compound; space group; case; functional; remark; result
wurtzite GaN; P63mc; F on N's site next to In on Ga's site, charge +1, spin 1/2, about Cs symmetry, nucleus: Ga with 3 N at 1.90 to 1.91 Å and 1 F at 2.10 Å, 3.33 Å from the atom with the most spin, mean of 2 alike; HSE06; this charge is never the stable one; "e²qQ/h for ⁶⁹Ga 77.4 MHz; quadrupolar asymmetry parameter ηQ 0.05; spin density integrated over the atom's Voronoi cell 0.044 electrons; l = 0 projected spin population in the atom's PAW sphere 0.003 electrons; p contribution to the site's PAW-sphere spin magnetisation 0.015 electrons; d-projected spin magnetization within the atom's PAW sphere 0.002 electrons"
β-Ga2O3; -; O–In defect pair (O_i–In_Ga), charge -1, spin 1/2, on the Ga site with 6 O at a mean 2.00 Å, about C1 symmetry, nucleus: Ga with 6 O at 1.92 to 2.13 Å, 2.68 Å from the atom with the most spin; DD-PBE0 on HSE06 geometries; this charge is never the stable one; "e²qQ/h for ⁶⁹Ga 18.7 MHz; spin density integrated over the atom's Voronoi cell -0.004 electrons"